Computed values

tetragonal Al2InGaSb4 (P-42m) by optB88-vdW (remark: doubtful: it includes the strain energy of another functional's geometry) → enthalpy of mixing ΔH_mix from the P-43m end members Al3InSb4 and InGa3Sb4 2.630 meV/atom